Task: estimate the PET-MAD, on structures that it relaxed and DFT didn't result for the (0001) surface of intermetallic Ru5Rh7 (R-3m, #166) (remark: on the RuRh3 side of (0001), nearest to Rh).
Answer: N2 dissociation final-state energy EFS (adjacent fragments, ML potential energies and geometries) -0.20 eV